With RPBE on rescaled r²SCAN geometries, we obtain for an interstitial He atom in NiAl (Pm-3m) (at 1 bar He, assuming no compound formation) (remark: not checked against measurements) a log₁₀ solubility of He (He/host atomic ratio) at 100 °C of -70.9, a log₁₀ solubility of He (He/host atomic ratio) at 400 °C of -41.7 and a log₁₀ solubility of He (He/host atomic ratio) at 800 °C of -28.2.